Simulation summary

Crystal	Theory	Remark	Result
Ru on Cu(111)-supported pseudomorphic bilayer Ni (one adatom)	transition-state theory on RPBE with PBEsol's prefactor	not checked against measurements; the added element's arrangement is assumed	rate constant k$_{hop}$(25 °C) per path, easiest direction 5.6e+10 s⁻¹; rate constant k$_{hop}$(100 °C) per path, easiest direction 1.2e+11 s⁻¹
Al/Al(2 ML)/Ru(0001) (single adatom, pseudomorphic film)	transition-state theory on PBEsol with r2SCAN+rVV10's prefactor	not checked against measurements; the adatom is metastable, as it's lower once it enters or rearranges the surface; the added element's arrangement is assumed; only a scale, as the barrier is under 3 kT	rate constant k$_{hop}$(25 °C) per path, easiest direction 1.9e+11 s⁻¹; rate constant k$_{hop}$(100 °C) per path, easiest direction 3.4e+11 s⁻¹; rate constant k$_{hop}$(250 °C) per path, easiest direction 6.7e+11 s⁻¹; rate constant k$_{hop}$(400 °C) per path, easiest direction 9.8e+11 s⁻¹
W/Mo(110) (single adatom, 3% biaxial tensile strain)	transition-state theory on PBEsol with r2SCAN+rVV10's prefactor	not checked against measurements	rate constant k$_{hop}$(25 °C) per path, easiest direction 0.33 s⁻¹; rate constant k$_{hop}$(100 °C) per path, easiest direction 110 s⁻¹; rate constant k$_{hop}$(250 °C) per path, easiest direction 90000 s⁻¹; rate constant k$_{hop}$(400 °C) per path, easiest direction 3.6e+06 s⁻¹